First-principles data

| Compound | Case | Method | Remark | Smallest lattice constant [Å] | Intermediate unit-cell dimension [Å] | Largest lattice constant [Å] | Volume per f.u. [Å^3] | Greatest distance of any atom from its ideal site [Å] |
|---|---|---|---|---|---|---|---|---|
| α-PbO2-structured TiO2 with 1 Ti replaced by Gd and 1 O replaced by F in a cell of 16 formula units | most stable configuration found, fully relaxed cell, P1 symmetry | r2SCAN+rVV10 | not checked against measurements; the α-PbO2-type cell is partly reconstructed; the α-PbO2-type cell's phonons weren't tested | 4.593 | 4.933 | 5.512 | 31.22 | 0.38 |